Simulation summary

Within DFT (r2SCAN), an interstitial platinum atom in orthorhombic perovskite O3PbZr (Pbam, orthorhombic) (remark: this charge state isn't settled) is found to have a nearest-neighbour Pt–O distance, charge state +5 of 2.05 Å.